Calculated properties

| crystal | symmetry | case | method | remark | result |
|---|---|---|---|---|---|
| CdCu₂Sc₄Zn | R3̄m | -1.5% biaxial strain in the (0001) plane | PET-OMat-S (machine-learned potential) | - | strain energy per atom 4.160 meV/atom; direction-averaged in-plane stress σip (positive for tension) -2.389 GPa |
| C₂₀H₁₄N₂S₆ | P2₁/c | at 4.5 GPa | r2SCAN+D3(BJ) | - | distance from hydrogen to the furthest atom in its first coordination sphere 1.085 Å; change in cell volume -16.04 % |
| AsTa | I4₁md | +2% uniaxial strain along [100], other dimensions held | HSE | - | theoretical bandgap 0.00 eV |
| MoNb₆Ni₅ | Immm | - | mTASK | - | theoretical bandgap 0.00 eV |
| Ca₃LaSe₄ | Cmmm | -1.5% uniaxial strain along [010] | r2SCAN-L | - | density of states within about 0.2 eV of the Fermi energy 0.294 states/eV per atom |
| Ge₃Se₅Sn₂ | R3̄m | - | r2SCAN+rVV10 | - | mean atomic volume 23.8 Å³/atom |
| Al₃As₆Ga₂In | P3m1 | +1.6% uniaxial strain along [11-20] | r²SCAN | - | me* 0.16 m0 |
| CoFe₂Ni₄Pd | P4/mmm | - | HSE03 | - | theoretical bandgap 0.00 eV |
| CaF₆LiLu | P3 | +1.6% uniaxial strain along [1-100] | PBEsol+D3(BJ) | - | theoretical minimum direct band gap 7.665 eV |
| C₄TaTi₂V₃ | P3̄m1 | at 16 GPa | r²SCAN | - | density of states within about 0.2 eV of the Fermi energy 0.424 states/eV per atom; spin polarization near the Fermi level 11.26 %; maximum local spin moment 0.716 μ_B |
| Co₂NiSi₅Ti | P3m1 | - | GGA-PBEsol | - | density of states within about 0.2 eV of the Fermi energy 0.380 states/eV per atom |
| Al₄Co₂Ir | R3̄m | on the lattice of Co2NiAl4 | LAK | - | theoretical bandgap 0.00 eV |
| FeLiMgO₃ | Imm2 | -1.5% uniaxial strain along [001] | SCAN | - | theoretical bandgap 1.37 eV |
| Fe₂Mg₄Rh₈TaZr | I4/mmm | - | GGA-PBEsol | - | ρ 9.274 g/cc; mean NN distance 2.643 Å; length of lattice vector a 6.143 Å; c lattice constant 12.38 Å; average nearest-neighbor distance at the 8-coordinate Ta site 2.663 Å |
| CuNaSe | Cmme | +1% biaxial strain in the (001) plane | HSE | - | theoretical bandgap 2.87 eV |
| Se₃Sn₄Te | Cmmm | -1.2% biaxial strain in the (010) plane | r²SCAN | - | theoretical bandgap 0.00 eV |
| PtTa₇ | I4/mmm | - | MACE-MPA-0 (machine-learned potential) | without LO-TO splitting | top zone-centre optical mode 155 cm-1 |
| CaMgO₁₀Ti₄ | Amm2 | - | GGA-PBEsol | - | mean atomic volume 13.8 Å³/atom |
| Ag₃O₄Sb | C2/c | - | SevenNet-0 (machine-learned potential) | - | G_Hill 9.80 GPa; aggregate Young's modulus Y (VRH) 27.47 GPa; Poisson's ratio (Voigt–Reuss–Hill average) 0.401; polycrystalline P-wave velocity 3.050 km s⁻¹; S-wave velocity of the polycrystalline material 1.238 km s⁻¹; Debye temperature ΘD from the average sound velocity 163.8 K |
| BaAg2SnSe2Te2 | Fmm2 | - | WC | - | density of states within about 0.2 eV of the Fermi energy 0.023 states/eV per atom |
| PbSSeSr | R3m | - | LDA+U | - | harmonic average of the effective mass of holes over crystal directions 0.340 m0 |
| Pb₃Se₂Te₃Zn₂ | Immm | - | MACE-MPA-0 (machine-learned potential) | - | frequency of the lowest Γ-point optical mode (negative values denote imaginary frequencies) -116.9 cm-1 |
| Mn2Pd3Ni | C2/m | -2.4% uniaxial strain along [010] | DFT-LDA | - | magnetic moment 1.50 μ_B/atom |
| InTaO4 | Cmcm | -1.6% biaxial strain in the (001) plane | GGA-PBEsol | - | me* 0.57 m0 |